We ran DFT-r2SCAN on MgScRhZn (#216) and found that its lattice constant a is 6.420 Å, its density is 5.964 g/cm³, its mean distance to the nearest neighbour is 2.780 Å and its shortest distance between two atoms is 2.780 Å.